At the MVS level, HgV<sub>2</sub>O<sub>6</sub> (mercury(II) metavanadate) in C2/m (remark: doubtful) shows a hole mass (harmonic mean over directions) of 2.233 m_e.
According to r²SCAN, Mg<sub>2</sub>SiGeP<sub>4</sub> in I-4 has a hole mass (harmonic mean over directions) of 0.359 m_e.
According to revTPSS, PbGe₂SSeTe in No. 107 has a hole mass (harmonic mean over directions) of 0.097 m_e.
According to PBEsol+D3, Mg3Hg4S5Se2 in R3m has a hole mass (harmonic mean over directions) of 0.200 m_e.
At the LDA level, Sn<sub>2</sub>SiN<sub>4</sub> in P2<sub>1</sub>/m shows a hole mass (harmonic mean over directions) of 1.330 m_e.
At the vdW-DF-cx level, SrHfSi₂O₇ in Cmcm (remark: doubtful) shows a hole mass (harmonic mean over directions) of 3.972 m_e.
At the r²SCAN level, MgAg<sub>2</sub>TiS<sub>4</sub> in I-4 shows a hole mass (harmonic mean over directions) of 1.122 m_e.
According to HSE06, Ag<sub>2</sub>AlBSe<sub>4</sub> in I-4 (remark: doubtful) has a hole mass (harmonic mean over directions) of 0.737 m_e.